Computed values

We ran r²SCAN+rVV10 on one N atom on free-standing 1H-MoS2 monolayer containing one O_S substitution in the upper S sublayer (deposited from below, where it comes to rest) and found that its theoretical occupied–unoccupied gap at the Brillouin-zone centre (81-atom periodic sheet) is 0.69 eV.
When a single HF molecule on suspended 1H-MoS2 monolayer with two V_S, upper and lower face, at the nearest possible sites (at its physisorption site) is calculated with HSE06-D3(BJ) on r²SCAN+rVV10 geometries (remark: the molecule can also react with the sheet), the theoretical occupied–unoccupied gap at the Brillouin-zone centre (79-atom periodic sheet) is 1.66 eV.